Computed values

When an ordered Hf0.5Ti0.5O2(001) slab [C2/m, no. 12] (6.5 Å thick film) is calculated with r2SCAN, the surface energy is 0.7 J/m2.
We ran PBEsol on a CrFeTe2(10-10) slab [P-3m1, no. 164] (13.9 Å thick film) (remark: doubtful) and found that its density of states within about 0.2 eV of the Fermi level is 0.593 states/eV per atom and its spin polarisation near the Fermi level is 39.47 %.
We ran r2SCAN on a neutral missing La atom (V_La) in hexagonal lanthanum oxide (30 atoms/cell) and found that its net spin moment of the cell is 2.999 μB and its largest spin moment on one atom is 0.358 μB.
We ran LDA on a neutral Ag antisite on the Sb site (Ag_Sb) in L11 silver antimony telluride (28 atoms/cell) and found that its density of states within about 0.4 eV of the Fermi level is 0.328 states/eV per atom.
When YScAl2N4 [Pmmm] is calculated with PET-OMat-S (machine-learned potential) (remark: doubtful: the cell and its end members may not have kept one structure), the energy of mixing from YSc3N4 and YAl3N4 in the Pmmm structure is 142.1 meV/atom.
We ran PBEsol on the (11-20) surface of GaAl4Sb5 [R3m] (4.3 Å film) and found that its computed smallest direct gap is 1.439 eV. When Al0.8Ga0.2Sb (alloy, F-43m) is measured, the band gap is 1.49 eV (300 K, cast ingot, p-type 8.6e17 to 2.8e18 cm-3, optical).
When Sb2SeTe2 [R3m, no. 160] is calculated with PBE+D3(BJ), the lattice constant a is 4.193 Å and the lattice constant c is 29.09 Å.
We ran PBEsol on a CuPt-ordered Ga0.5Al0.5As(11-20) slab [R3m, no. 160] (12.0 Å thick film) and found that its ionization energy is 5.2 eV.